Calculated properties

With RPBE ΔSCF on r²SCAN+rVV10 geometries, we obtain for a surface Ru atom (bonded to H, 6 Al and 4 Ru; level with the adsorbate-free surface's top heavy atom; one of 2 alike) beside reacted Ru(EtCp)2 (split into C14H17Ru (on Al and Ru) and H (on Ru)) on bare RuAl (110) substrate (coverage 1.00 per nm²) (remark: its lab check passed, but had no case like this; other products may be lower) a Ru 3d5/2 core-level shift with respect to the substrate line of -0.07 eV.

With PBEsol ΔSCF on r²SCAN+rVV10 geometries, we obtain for a Ru atom (in HRu; bonded to H, and to 3 O of the surface) of the adsorbed product of the step O-Ru(C5H5)* + H2 → O-RuH* + CpH (earlier: RuCp2 binds at O-H and loses Cp as CpH) on α-cristobalite SiO₂(101) surface with 4.9 single silanol groups per nm² (coverage 0.61 per nm²) (remark: not checked against measurements; the product may have lower forms; about the mean of a spin-split line; less sure for a transition metal in a compound) a core-level Ru 3d5/2 binding-energy shift (relative to Ru bonded to 10 C in gaseous RuCp2) of 0.30 eV.